## monoclinic ZrSnMoO6 in Cm
hybrid DFT (HSE06) results
highest spin magnetic moment among all atomic sites: 1.794 Bohr magnetons

## NaYV3O8 in P3m1
DFT (r2SCAN) results
highest spin magnetic moment among all atomic sites: 1.030 Bohr magnetons

## trigonal KCoAu3C6N6 in P312
HSEsol results
remark: doubtful: the run may have ended in a false, metastable or unconverged electronic or spin state
highest spin magnetic moment among all atomic sites: 0.951 Bohr magnetons

## monoclinic FeMnS3 in P2_1/m
hybrid DFT (HSE06) results
highest spin magnetic moment among all atomic sites: 3.633 Bohr magnetons

## orthorhombic Ca2V2S3O3 in Fmm2
DFT (PBEsol) results
remark: not the ground state; doubtful: differences from other cells or methods may come from unequal k-meshes, smearings or other settings
highest spin magnetic moment among all atomic sites: 0.673 Bohr magnetons

## monoclinic CoPtBr6 in C2/m, collinear AFM, moments changing sign from one (110) plane to the next
DFT (LDA) results
highest spin magnetic moment among all atomic sites: 2.293 Bohr magnetons

## rhombohedral Zr4CrN5 in R-3m
hybrid DFT (HSE06) results
highest spin magnetic moment among all atomic sites: 2.673 Bohr magnetons

## C6H14Cl4CoP2 in P21/c
r2SCAN+rVV10 results
highest spin magnetic moment among all atomic sites: 2.534 Bohr magnetons